Calculated properties

Crystal, Symmetry, Case, Method, Quadrupole coupling (Sb) [mm/s], Field gradient Vzz (Sb) [×10²¹ V/m²]
marcasite-type manganese diantimonide, "Pnnm, orthorhombic", antimony-121 Mössbauer spectra, r²SCAN, -7.17, 16.4